formula & space group & method & lowest optical phonon at the zone centre (negative if imaginary) [cm⁻¹] \\
\hline
Mn$_{3}$Ti$_{2}$La & #123 & MACE-MPA-0 (machine-learned potential) & 53.78 \\